Simulation summary

At the RPBE//r²SCAN+rVV10 level, the etch step (*Si)3SiF + H2O(g) → (*Si)2SiF(OH) + *SiH (H2O breaking the Si-Si back bond) on Si(111), with one F on each top Si atom (1.15 nm² cell) (remark: not checked against measurements) shows an adsorption energy before reaction (negative if bound) of 0.26 eV and a reaction energy (from the separated reactants to the product) of 0.37 eV.
At the DFT-r2SCAN level, an In atom (with a share of the trapped electrons; neighbours O at 2.16, 2.16, 2.32 and 2.52 Å; nearest metal Ga at 2.70 Å; 1.8 Å from the defect) at an O vacancy (charge 0; the missing O was bonded to 2 In and 1 Ga; nearest metals Ga at 1.6 Å, In at 1.8 Å, In at 2.4 Å, Ga at 3.4 Å and In at 3.6 Å) in amorphous InGaZnO4 of low density (4.75 g/cm³) (remark: a learned potential made the glass) shows a gain of s electrons in the atom's sphere (relative to the same atom without the defect) of 0.14.
According to r²SCAN+rVV10, 1T-ZrS2 monolayer, free-standing, with one top-side S point vacancy and one Ga atom (remark: this method missed its lab check) has an energy relative to the free atom (at the transition state for passing through) of -0.21 eV, an energy relative to bulk Ga (at the transition state for passing through) of 2.82 eV and an energy relative to an adatom on the pristine sheet (at the transition state for passing through) of 2.26 eV.
At the RPBE//rev-vdW-DF2 level, Ru(C6H6)(ads) on Ru(10-15) (remark: the same calculation in rev-vdW-DF2 missed its lab check) shows a formation energy (against Ru(s), CH4(g) and H2(g)) of 6.11 eV.
According to PBEsol at r²SCAN's lattice, the C_Si-V_Si complex in α-quartz SiO2 (P3221, No. 154) (charge 0, C1 symmetry, local vibrational mode: the highest of 5, in a phonon gap) (remark: its lab check passed, but had no case like this; may depend on the cell's size and k-points) has a harmonic wavenumber of 1004 cm-1.
According to rev-vdW-DF2 with spin-orbit coupling, a 5-layer stack of WSe2 in AbA BcB CaC AcA CbC stacking (sites labeled bottom to top, uppercase for anions and lowercase for cations) (remark: not checked against measurements) has a mean electrostatic potential at layer 2's atoms minus layer 1's (from the bottom) of -42.3 mV, a mean electrostatic potential at layer 3's atoms minus layer 2's (from the bottom) of -52.2 mV, a mean electrostatic potential at layer 4's atoms minus layer 3's (from the bottom) of -2.0 mV and a mean electrostatic potential at layer 5's atoms minus layer 4's (from the bottom) of -60.1 mV.
According to harmonic transition-state theory on r²SCAN+rVV10//rev-vdW-DF2, the reaction Mo(CH2CHCH2)Cp(CO)2* → Mo(CH2CHCH2)Cp(CO)* + CO* on Mo(110) precovered with 4.6 O per nm² (1.75 nm² cell) (remark: the same calculation in rev-vdW-DF2 missed its lab check on clean surfaces' barriers; may be too fast, as any rise to the separated fragments isn't counted) has a log10 of the forward rate constant in s⁻¹ (200 °C) of 9.7, a log10 of the forward rate constant in s⁻¹ (300 °C) of 10.2, a log10 of the forward rate constant in s⁻¹ (400 °C) of 10.7 and a log10 of the reaction probability per collision from the gas (300 °C, if the layer doesn't block it) of 0.0.
According to ωB97X-D3(BJ), gaseous HC3N (name: cyanoacetylene) has a C-H bond length of 1.067 Å, a shortest C-C bond length of 1.197 Å, a longest C-C bond length of 1.386 Å and a C-N bond length of 1.151 Å.
According to r²SCAN+rVV10, the reaction HI(g) → I(surface) + 1/2 H2(g) on Al(111) + 1.2 I/nm² (adsorbed on the bare surface) (0.83 nm² supercell) (remark: this method missed its lab check) has a mean reaction energy (from zero up to this coverage) of -1.41 eV.
According to rev-vdW-DF2, the band of the O-C stretch of C bonded to Mo and O (the lower in wavenumber of 2 such; one mode per cell) at the reacting site after the step Mo(CO)6 → Mo(CO)5* + CO on hydroxylated monoclinic HfO2(-111), with 2.3 terminal OH and 2.3 bridging OH per nm² (1.3 nm² cell) (remark: not checked against measurements; the product may have lower forms) has an infrared intensity (per cell, field normal to the surface) of 15 km/mol.
At the HSE06 on r²SCAN geometries level, an O atom (bonded to 1 In, 1 Ga and 1 Zn; 3.07 Å from the defect) at an O vacancy holding one H (charge +1; as H on metal; the missing O was bonded to 1 In and 2 Ga; nearest metals Ga at 1.8 Å, In at 2.0 Å, Ga at 2.7 Å, Zn at 3.2 Å and In at 3.3 Å) in amorphous multicomponent oxide with In, Ga and Zn cations in a mole ratio of 2:1:1 (remark: such values missed their lab check; a learned potential made the glass) shows a quadrupole coupling C_Q of ¹⁷O of 5.71 MHz.
According to rev-vdW-DF2, SiMe2(NMe2)2 adsorbed on bare β-Mo2N(001) (molecular adsorption, coverage 0.69 nm⁻²) (remark: the same calculation in r2SCAN+rVV10 missed its lab check; the surface is metastable, as it has a lower form) has an adsorption energy (negative if bound) of -1.78 eV.